Computed values

When Nb4Mo10P7S14 (space group P63) is calculated with r2SCAN+rVV10, the G is 41 GPa and the Young's modulus of elasticity is 104 GPa.

When Y7H2O7F5 (space group R3) is calculated with r2SCAN+U ΔSCF, scaled to measurement, the estimated energy of the first Ce³⁺ 4f–5d absorption band is 2.54 eV.

When SnGeSe4 (space group I-4) is calculated with HSE06, the theoretical energy band gap is 2.2 eV.

We ran r2SCAN on rubidium hexafluoroantimonate (RbSbF6) (space group R-3) and found that its G is 10 GPa and its Young's modulus of elasticity is 26 GPa.